First-principles data

HSE gives rock-salt lead(II) telluride a theoretical least direct gap of 1.15 eV, a theoretical band gap with spin-orbit coupling of 0.19 eV and a theoretical least direct gap with spin-orbit coupling of 0.19 eV. In the lab, it shows a smallest direct gap of 0.32 eV (rocksalt, 300 K, direct) and a band gap of 0.3 eV (approximate).
HSE gives Re$_{4}$O$_{9}$Cl$_{8}$ (P$\bar{1}$) a theoretical least direct gap of 1.65 eV, a theoretical band gap with spin-orbit coupling of 1.60 eV and a theoretical least direct gap with spin-orbit coupling of 1.61 eV.
r²SCAN+rVV10 predicts that Rb$_{2}$PbSnBr$_{6}$ (P2$_{1}$/c) has a theoretical least direct gap of 1.84 eV and a theoretical band gap with spin-orbit coupling of 1.22 eV.
HSE gives Ba2ScPaO6 (Fm-3m) a theoretical least direct gap of 5.46 eV, a theoretical band gap with spin-orbit coupling of 5.10 eV and a theoretical least direct gap with spin-orbit coupling of 5.17 eV.
HSE gives LiBiOS (Pca2$_{1}$) a theoretical least direct gap of 1.41 eV, a theoretical band gap with spin-orbit coupling of 0.78 eV and a theoretical least direct gap with spin-orbit coupling of 0.81 eV.
HSE predicts that Na$_{3}$LiNp$_{2}$Se$_{6}$ (C2/m) has a theoretical least direct gap of 2.21 eV.
HSE gives BiSF (P3m1) a theoretical least direct gap of 2.19 eV, a theoretical band gap with spin-orbit coupling of 1.49 eV and a theoretical least direct gap with spin-orbit coupling of 1.51 eV.
HSE predicts that RbAg$_{2}$AsS$_{4}$ (I$\bar{4}$2m) has a theoretical least direct gap of 2.09 eV and a theoretical band gap with spin-orbit coupling of 1.70 eV.
HSE predicts that GaAl$_{4}$P$_{5}$ (Imm2) has a theoretical least direct gap of 2.31 eV and a theoretical band gap with spin-orbit coupling of 2.25 eV.
HSE gives SrPb2S3 (Immm) a theoretical least direct gap of 2.08 eV, a theoretical band gap with spin-orbit coupling of 1.35 eV and a theoretical least direct gap with spin-orbit coupling of 1.35 eV.
HSE gives Ra$_{2}$CrPuO$_{6}$ (Fm$\bar{3}$m) a theoretical least direct gap of 2.66 eV.
HSE gives K$_{2}$ZrSe$_{2}$S (C2/c) a theoretical least direct gap of 2.46 eV and a theoretical band gap with spin-orbit coupling of 2.35 eV.
HSE predicts that KLa(NH$_{2}$)$_{4}$ (C2/c) has a theoretical least direct gap of 4.09 eV and a theoretical band gap with spin-orbit coupling of 4.02 eV.
HSE gives Mg$_{2}$MnBr$_{6}$ (P$\bar{3}$1m) a theoretical least direct gap of 5.01 eV.
r²SCAN+rVV10 gives Cs$_{5}$Br$_{4}$F (I4) a theoretical least direct gap of 4.80 eV.
HSE predicts that spinel Co$_{2}$MnS$_{4}$ has a theoretical least direct gap of 2.30 eV.
HSE predicts that LiTcF$_{5}$ (C2/c) has a theoretical least direct gap of 3.67 eV.
r²SCAN+rVV10 predicts that BaSrAuI (R3m) has a theoretical least direct gap of 0.18 eV and a theoretical band gap with spin-orbit coupling of 0.00 eV.
HSE predicts that ZnPtCl$_{6}$ (C2) has a theoretical least direct gap of 3.35 eV, a theoretical band gap with spin-orbit coupling of 3.20 eV and a theoretical least direct gap with spin-orbit coupling of 3.37 eV.
HSE predicts that YSc$_{2}$IO$_{8}$ (Cmmm) has a theoretical least direct gap of 3.40 eV, a theoretical band gap with spin-orbit coupling of 3.29 eV and a theoretical least direct gap with spin-orbit coupling of 3.41 eV.
HSE gives K3Co(NO2)6 (Fm-3) a theoretical least direct gap of 4.55 eV and a theoretical band gap with spin-orbit coupling of 4.55 eV.
r²SCAN+U+rVV10 predicts that AgFe$_{2}$Br$_{8}$ (C2/m) has a theoretical least direct gap of 0.23 eV.
HSE gives Ba3ZrTa4O15 (P4/mbm) a theoretical least direct gap of 3.82 eV, a theoretical band gap with spin-orbit coupling of 3.81 eV and a theoretical least direct gap with spin-orbit coupling of 3.81 eV.
HSE gives CoSbF$_{5}$ (C2/c) a theoretical least direct gap of 4.67 eV and a theoretical band gap with spin-orbit coupling of 4.61 eV.